## a-InGaZnO4 at a low density of 5.24 g/cm³, O atom (neighbours Ga at 1.86 Å (which has 4 O), Ga at 1.87 Å (4 O), In at 2.23 Å (5 O)), defect-free, melt-quenched sample 3, broadened by 1 eV, energy scale aligned to the experimental peak of ZnO
r²SCAN with half a core hole results
remark: not checked against measurements; a learned potential made the glass
σ_peak of the O K-edge absorption (single peak): 1.56 Mb